Simulation summary

Calculations on intermetallic TiRuAl2 [No. 216] with HSE06 yield a computed energy gap of 0.86 eV.
With HSE06, we obtain for the lead hafnium zirconium oxide Pb2HfZrO6 [No. 1] (under an applied pressure of 6 GPa) a computed smallest direct gap of 3.756 eV.
With PBEsol+D3(BJ), we obtain for intermetallic NaLiAgBi [No. 216] a volume per atom of 19.6 A^3/atom.
Calculations on intermetallic Mg3Pd4In2 [No. 164] with PET-MAD-S 1.6 (machine-learned potential) yield a C44 of 27.29 GPa, a Poisson's ratio (Voigt–Reuss–Hill average) of 0.368, a longitudinal wave speed c_L in a polycrystal of 4.051 km/s, an isotropic aggregate V_S of 1.853 km/s and a Θ_D (elastic) of 242.1 K.
With r²SCAN+D3(BJ), we obtain for AgC2N3 [No. 63] an electron effective mass m* of 0.42 m₀.
With PBEsol, we obtain for Sr2GaPO6 [No. 225] a frequency of the lowest Γ-point optical mode (negative values denote imaginary frequencies) of 98.63 cm-1 and a birefringence (n_e − n_o) of 0.000.
Calculations on KPbSeI [No. 160] with PBE0 yield a computed energy gap of 3.46 eV.
With r2SCAN, we obtain for Al6As5Sb [No. 25] (remark: without LO-TO splitting) an ω_max(Γ) of 385 cm-1.